Relaxed structures from a DFT study of Al(C2H5) adsorbed on Al-terminated Ni2Al3(10-11)

They can include metastable forms and reference structures, such as a clean host or a free molecule. Learned potentials proposed many of the starting structures, and made any amorphous part.

A slab (Al61C2H5Ni30), relaxed in rev-vdW-DF2 with the first 50 atoms held:
98
Lattice="11.7163 0 0 -5.5533 10.3166 0 0 0 27.5" pbc="T T F"
Al 5.361 1.13 6
Al 1.908 3.193 6
Al -1.546 5.256 6
Al 6.716 7.32 6
Al 3.262 9.383 6
Al 2.685 0.572 6.108
Al 8.154 1.882 6.054
Al -0.769 2.635 6.108
Al 4.7 3.946 6.054
Al 7.493 4.698 6.108
Al 1.246 6.009 6.054
Al 4.039 6.762 6.108
Al -2.208 8.072 6.054
Al 0.585 8.825 6.108
Al 6.055 10.136 6.054
Ni 9.837 0.777 7.418
Ni 6.383 2.841 7.418
Ni 2.929 4.904 7.418
Ni -0.524 6.967 7.418
Ni -3.978 9.031 7.418
Ni 7.162 0.221 7.528
Ni 3.708 2.284 7.528
Ni 0.254 4.348 7.528
Ni -3.2 6.411 7.528
Ni 5.063 8.474 7.528
Al 2.598 0.427 8.839
Al -0.856 2.49 8.839
Al 7.407 4.553 8.839
Al 3.953 6.617 8.839
Al 0.499 8.68 8.839
Al 5.391 1.179 8.892
Al 8.184 1.932 8.946
Al 1.937 3.243 8.892
Al 4.73 3.995 8.946
Al -1.517 5.306 8.892
Al 1.276 6.059 8.946
Al 6.746 7.369 8.892
Al -2.178 8.122 8.946
Al 3.292 9.433 8.892
Al 6.085 10.185 8.946
Ni 7.074 0.074 10.257
Ni 3.62 2.138 10.257
Ni 0.166 4.201 10.257
Ni -3.287 6.264 10.257
Ni 4.975 8.328 10.257
Ni 0.945 1.582 10.366
Ni 9.207 3.645 10.366
Ni 5.753 5.708 10.366
Ni 2.299 7.771 10.366
Ni -1.155 9.835 10.366
Al 8.094 1.804 11.634
Al 1.206 5.917 11.635
Al -2.263 7.987 11.636
Al 6.006 10.048 11.637
Al -0.848 2.504 11.7
Al 4.638 3.843 11.684
Al 7.42 4.575 11.706
Al 3.965 6.638 11.705
Al 0.507 8.692 11.698
Al 2.633 0.484 11.765
Al 5.414 1.208 11.806
Al 1.952 3.274 11.813
Al -1.488 5.346 11.76
Al 6.766 7.404 11.766
Al 3.314 9.476 11.761
Ni 0.834 1.388 13.163
Ni 6.435 2.94 13.221
Ni 9.111 3.46 13.182
Ni 2.991 4.995 13.223
Ni 5.647 5.532 13.197
Ni 2.182 7.601 13.18
Ni -1.273 9.642 13.159
Ni 9.867 0.863 13.258
Ni -0.464 7.035 13.257
Ni -3.942 9.093 13.26
Al 7.962 1.629 14.411
Al 1.116 5.726 14.411
Al -2.353 7.802 14.417
Al 0.598 8.9 14.45
Al 5.885 9.879 14.417
Al -0.713 2.679 14.452
Al 7.532 4.738 14.471
Al -1.543 5.228 14.454
Al 4.055 6.816 14.469
Al 6.7 7.293 14.47
Al 3.235 9.372 14.456
Al 2.634 0.485 14.612
Al 5.319 1.124 14.55
Al 1.915 3.16 14.573
Al 4.61 3.797 14.564
Al 3.615 2.132 16.358
H 5.599 3.7 18.241
H 6.096 2.001 18.289
C 3.921 2.29 18.322
C 5.353 2.717 18.674
H 3.19 3.013 18.722
H 3.681 1.318 18.783
H 5.502 2.792 19.764

A slab (Al61C2H5Ni30), relaxed in rev-vdW-DF2 with the first 50 atoms held:
98
Lattice="11.7163 0 0 -5.5533 10.3166 0 0 0 27.5" pbc="T T F"
Al 5.361 1.13 6
Al 1.908 3.193 6
Al -1.546 5.256 6
Al 6.716 7.32 6
Al 3.262 9.383 6
Al 2.685 0.572 6.108
Al 8.154 1.882 6.054
Al -0.769 2.635 6.108
Al 4.7 3.946 6.054
Al 7.493 4.698 6.108
Al 1.246 6.009 6.054
Al 4.039 6.762 6.108
Al -2.208 8.072 6.054
Al 0.585 8.825 6.108
Al 6.055 10.136 6.054
Ni 9.837 0.777 7.418
Ni 6.383 2.841 7.418
Ni 2.929 4.904 7.418
Ni -0.524 6.967 7.418
Ni -3.978 9.031 7.418
Ni 7.162 0.221 7.528
Ni 3.708 2.284 7.528
Ni 0.254 4.348 7.528
Ni -3.2 6.411 7.528
Ni 5.063 8.474 7.528
Al 2.598 0.427 8.839
Al -0.856 2.49 8.839
Al 7.407 4.553 8.839
Al 3.953 6.617 8.839
Al 0.499 8.68 8.839
Al 5.391 1.179 8.892
Al 8.184 1.932 8.946
Al 1.937 3.243 8.892
Al 4.73 3.995 8.946
Al -1.517 5.306 8.892
Al 1.276 6.059 8.946
Al 6.746 7.369 8.892
Al -2.178 8.122 8.946
Al 3.292 9.433 8.892
Al 6.085 10.185 8.946
Ni 7.074 0.074 10.257
Ni 3.62 2.138 10.257
Ni 0.166 4.201 10.257
Ni -3.287 6.264 10.257
Ni 4.975 8.328 10.257
Ni 0.945 1.582 10.366
Ni 9.207 3.645 10.366
Ni 5.753 5.708 10.366
Ni 2.299 7.771 10.366
Ni -1.155 9.835 10.366
Al 8.114 1.79 11.635
Al 4.645 3.861 11.636
Al 1.198 5.921 11.636
Al -2.268 7.994 11.634
Al 2.612 0.449 11.706
Al -0.844 2.511 11.705
Al 7.415 4.566 11.698
Al 0.506 8.694 11.7
Al 5.993 10.033 11.685
Al 5.419 1.22 11.76
Al 1.957 3.278 11.766
Al -1.495 5.35 11.761
Al 3.987 6.673 11.764
Al 6.768 7.397 11.807
Al 3.307 9.464 11.813
Ni 9.9 0.868 13.223
Ni 0.839 1.405 13.197
Ni 9.09 3.474 13.181
Ni 5.635 5.516 13.159
Ni 2.188 7.578 13.162
Ni -3.928 9.13 13.221
Ni -1.25 9.65 13.182
Ni 6.444 2.908 13.257
Ni 2.966 4.966 13.26
Ni -0.495 7.053 13.258
Al 8.024 1.599 14.411
Al 4.556 3.675 14.417
Al 1.076 5.753 14.417
Al -2.4 7.82 14.411
Al 2.724 0.611 14.471
Al 5.364 1.101 14.454
Al -0.753 2.69 14.469
Al 1.892 3.167 14.47
Al 7.506 4.773 14.45
Al -1.573 5.245 14.455
Al 0.642 8.87 14.452
Al 3.99 6.678 14.61
Al 6.674 7.314 14.553
Al 3.27 9.349 14.571
Al 5.967 9.99 14.569
Al 4.97 8.324 16.359
C 5.237 8.461 18.33
H -4.713 9.762 18.302
H 7.39 8.035 18.357
C 6.682 8.796 18.724
H 4.542 9.227 18.712
H 4.923 7.505 18.782
H 6.805 8.858 19.817

A slab (Al61C2H5Ni30), relaxed in rev-vdW-DF2 with the first 50 atoms held:
98
Lattice="11.7163 0 0 -5.5533 10.3166 0 0 0 27.5" pbc="T T F"
Al 5.361 1.13 6
Al 1.908 3.193 6
Al -1.546 5.256 6
Al 6.716 7.32 6
Al 3.262 9.383 6
Al 2.685 0.572 6.108
Al 8.154 1.882 6.054
Al -0.769 2.635 6.108
Al 4.7 3.946 6.054
Al 7.493 4.698 6.108
Al 1.246 6.009 6.054
Al 4.039 6.762 6.108
Al -2.208 8.072 6.054
Al 0.585 8.825 6.108
Al 6.055 10.136 6.054
Ni 9.837 0.777 7.418
Ni 6.383 2.841 7.418
Ni 2.929 4.904 7.418
Ni -0.524 6.967 7.418
Ni -3.978 9.031 7.418
Ni 7.162 0.221 7.528
Ni 3.708 2.284 7.528
Ni 0.254 4.348 7.528
Ni -3.2 6.411 7.528
Ni 5.063 8.474 7.528
Al 2.598 0.427 8.839
Al -0.856 2.49 8.839
Al 7.407 4.553 8.839
Al 3.953 6.617 8.839
Al 0.499 8.68 8.839
Al 5.391 1.179 8.892
Al 8.184 1.932 8.946
Al 1.937 3.243 8.892
Al 4.73 3.995 8.946
Al -1.517 5.306 8.892
Al 1.276 6.059 8.946
Al 6.746 7.369 8.892
Al -2.178 8.122 8.946
Al 3.292 9.433 8.892
Al 6.085 10.185 8.946
Ni 7.074 0.074 10.257
Ni 3.62 2.138 10.257
Ni 0.166 4.201 10.257
Ni -3.287 6.264 10.257
Ni 4.975 8.328 10.257
Ni 0.945 1.582 10.366
Ni 9.207 3.645 10.366
Ni 5.753 5.708 10.366
Ni 2.299 7.771 10.366
Ni -1.155 9.835 10.366
Al 8.092 1.804 11.635
Al 1.206 5.918 11.634
Al -2.262 7.988 11.637
Al 6.006 10.046 11.636
Al -0.849 2.503 11.698
Al 4.639 3.842 11.686
Al 7.42 4.574 11.705
Al 3.966 6.639 11.706
Al 0.507 8.693 11.7
Al 2.631 0.483 11.763
Al 5.411 1.207 11.814
Al 1.951 3.276 11.806
Al -1.489 5.346 11.761
Al 6.767 7.404 11.766
Al 3.314 9.477 11.76
Ni 0.83 1.386 13.157
Ni 6.433 2.938 13.225
Ni 9.113 3.461 13.181
Ni 2.993 4.995 13.221
Ni 5.648 5.531 13.197
Ni 2.182 7.599 13.182
Ni -1.273 9.645 13.162
Ni 9.868 0.863 13.257
Ni -0.463 7.034 13.258
Ni -3.941 9.092 13.26
Al 7.968 1.634 14.412
Al -0.709 2.682 14.45
Al 1.115 5.719 14.411
Al -2.352 7.801 14.417
Al 5.886 9.88 14.417
Al 1.924 3.153 14.55
Al 7.534 4.738 14.469
Al -1.544 5.228 14.456
Al 4.055 6.814 14.472
Al 6.7 7.294 14.47
Al 0.598 8.896 14.452
Al 3.236 9.372 14.454
Al 2.635 0.49 14.608
Al 5.329 1.121 14.575
Al 4.614 3.801 14.572
Al 3.622 2.132 16.359
C 3.573 2.436 18.329
H 2.078 4.042 18.329
H 3.751 4.622 18.293
H 4.585 2.25 18.726
C 3.093 3.842 18.71
H 2.92 1.667 18.774
H 3.067 3.985 19.803

A slab (Al61C2H5Ni30), relaxed in rev-vdW-DF2 with the first 50 atoms held:
98
Lattice="11.7163 0 0 -5.5533 10.3166 0 0 0 27.5" pbc="T T F"
Al 5.361 1.13 6
Al 1.908 3.193 6
Al -1.546 5.256 6
Al 6.716 7.32 6
Al 3.262 9.383 6
Al 2.685 0.572 6.108
Al 8.154 1.882 6.054
Al -0.769 2.635 6.108
Al 4.7 3.946 6.054
Al 7.493 4.698 6.108
Al 1.246 6.009 6.054
Al 4.039 6.762 6.108
Al -2.208 8.072 6.054
Al 0.585 8.825 6.108
Al 6.055 10.136 6.054
Ni 9.837 0.777 7.418
Ni 6.383 2.841 7.418
Ni 2.929 4.904 7.418
Ni -0.524 6.967 7.418
Ni -3.978 9.031 7.418
Ni 7.162 0.221 7.528
Ni 3.708 2.284 7.528
Ni 0.254 4.348 7.528
Ni -3.2 6.411 7.528
Ni 5.063 8.474 7.528
Al 2.598 0.427 8.839
Al -0.856 2.49 8.839
Al 7.407 4.553 8.839
Al 3.953 6.617 8.839
Al 0.499 8.68 8.839
Al 5.391 1.179 8.892
Al 8.184 1.932 8.946
Al 1.937 3.243 8.892
Al 4.73 3.995 8.946
Al -1.517 5.306 8.892
Al 1.276 6.059 8.946
Al 6.746 7.369 8.892
Al -2.178 8.122 8.946
Al 3.292 9.433 8.892
Al 6.085 10.185 8.946
Ni 7.074 0.074 10.257
Ni 3.62 2.138 10.257
Ni 0.166 4.201 10.257
Ni -3.287 6.264 10.257
Ni 4.975 8.328 10.257
Ni 0.945 1.582 10.366
Ni 9.207 3.645 10.366
Ni 5.753 5.708 10.366
Ni 2.299 7.771 10.366
Ni -1.155 9.835 10.366
Al 8.091 1.805 11.636
Al 1.208 5.917 11.635
Al -2.262 7.987 11.636
Al 6.005 10.047 11.636
Al -0.849 2.503 11.697
Al 4.638 3.841 11.692
Al 7.419 4.573 11.706
Al 3.965 6.638 11.706
Al 0.508 8.692 11.698
Al 2.63 0.481 11.759
Al 5.411 1.207 11.813
Al 1.952 3.275 11.809
Al -1.488 5.346 11.76
Al 6.767 7.404 11.766
Al 3.314 9.478 11.759
Ni 0.83 1.388 13.155
Ni 6.43 2.94 13.228
Ni 9.114 3.462 13.181
Ni 2.996 4.993 13.226
Ni 5.649 5.533 13.198
Ni 2.183 7.601 13.182
Ni -1.271 9.644 13.158
Ni 9.868 0.864 13.257
Ni -0.462 7.035 13.258
Ni -3.939 9.095 13.261
Al 7.967 1.635 14.413
Al -0.707 2.684 14.449
Al 1.117 5.723 14.411
Al -2.35 7.804 14.417
Al 0.599 8.9 14.449
Al 5.888 9.884 14.418
Al 7.535 4.739 14.47
Al -1.542 5.23 14.454
Al 4.056 6.816 14.472
Al 6.702 7.297 14.47
Al 3.238 9.374 14.453
Al 2.645 0.504 14.591
Al 5.327 1.125 14.57
Al 1.924 3.156 14.556
Al 4.627 3.82 14.603
Al 3.629 2.152 16.364
C 3.465 2.132 18.351
H 1.993 0.513 18.505
H 1.275 2.131 18.459
H 3.598 3.165 18.714
C 2.131 1.553 18.841
H 4.313 1.553 18.753
H 2.064 1.554 19.941

A slab (Al61C2H5Ni30), relaxed in rev-vdW-DF2 with the first 50 atoms held:
98
Lattice="11.7163 0 0 -5.5533 10.3166 0 0 0 27.5" pbc="T T F"
Al 5.361 1.13 6
Al 1.908 3.193 6
Al -1.546 5.256 6
Al 6.716 7.32 6
Al 3.262 9.383 6
Al 2.685 0.572 6.108
Al 8.154 1.882 6.054
Al -0.769 2.635 6.108
Al 4.7 3.946 6.054
Al 7.493 4.698 6.108
Al 1.246 6.009 6.054
Al 4.039 6.762 6.108
Al -2.208 8.072 6.054
Al 0.585 8.825 6.108
Al 6.055 10.136 6.054
Ni 9.837 0.777 7.418
Ni 6.383 2.841 7.418
Ni 2.929 4.904 7.418
Ni -0.524 6.967 7.418
Ni -3.978 9.031 7.418
Ni 7.162 0.221 7.528
Ni 3.708 2.284 7.528
Ni 0.254 4.348 7.528
Ni -3.2 6.411 7.528
Ni 5.063 8.474 7.528
Al 2.598 0.427 8.839
Al -0.856 2.49 8.839
Al 7.407 4.553 8.839
Al 3.953 6.617 8.839
Al 0.499 8.68 8.839
Al 5.391 1.179 8.892
Al 8.184 1.932 8.946
Al 1.937 3.243 8.892
Al 4.73 3.995 8.946
Al -1.517 5.306 8.892
Al 1.276 6.059 8.946
Al 6.746 7.369 8.892
Al -2.178 8.122 8.946
Al 3.292 9.433 8.892
Al 6.085 10.185 8.946
Ni 7.074 0.074 10.257
Ni 3.62 2.138 10.257
Ni 0.166 4.201 10.257
Ni -3.287 6.264 10.257
Ni 4.975 8.328 10.257
Ni 0.945 1.582 10.366
Ni 9.207 3.645 10.366
Ni 5.753 5.708 10.366
Ni 2.299 7.771 10.366
Ni -1.155 9.835 10.366
Al 4.661 3.853 11.635
Al 1.191 5.924 11.636
Al -2.256 7.984 11.637
Al 5.994 10.057 11.634
Al 2.606 0.44 11.7
Al 8.092 1.78 11.685
Al -0.842 2.512 11.706
Al 7.418 4.575 11.705
Al 3.961 6.629 11.698
Al 5.406 1.21 11.814
Al 1.966 3.283 11.76
Al -1.497 5.341 11.766
Al 6.768 7.413 11.761
Al 0.533 8.736 11.764
Al 3.314 9.461 11.805
Ni 9.888 0.877 13.221
Ni 0.849 1.397 13.182
Ni 6.446 2.931 13.224
Ni 9.101 3.469 13.197
Ni 5.636 5.538 13.18
Ni 2.181 7.578 13.158
Ni -1.265 9.641 13.163
Ni 2.99 4.972 13.257
Ni -0.488 7.03 13.261
Ni -3.949 9.116 13.258
Al 4.57 3.664 14.412
Al 1.102 5.739 14.417
Al 4.052 6.837 14.45
Al -2.378 7.816 14.417
Al 5.862 9.883 14.411
Al 2.741 0.617 14.452
Al -0.731 2.674 14.472
Al 1.91 3.165 14.454
Al 7.509 4.753 14.469
Al -1.561 5.23 14.47
Al 6.689 7.309 14.456
Al 3.218 9.379 14.548
Al 5.368 1.098 14.575
Al 8.066 1.737 14.568
Al 0.536 8.741 14.61
Al 7.069 0.073 16.358
C 7.382 0.192 18.323
H 9.204 1.411 18.251
H 3.959 9.986 18.295
C 8.85 0.46 18.68
H 6.732 0.987 18.725
H 1.483 9.566 18.779
H 9.004 0.514 19.771
